DFT results

| Formula | Case | Theory | Remark | Removal energy of the most easily removed site found, with surface species providing any ligands [eV] |
|---|---|---|---|---|
| partially F-substituted Si(110):H (one H per top Si atom, 7.2 H nm⁻² exchanged for F) | removal of one surface atom as SiF(g), in-plane supercell area: 1.25 nm2 | RPBE//r2SCAN+rVV10 | not checked against measurements; an upper bound | 4.43 |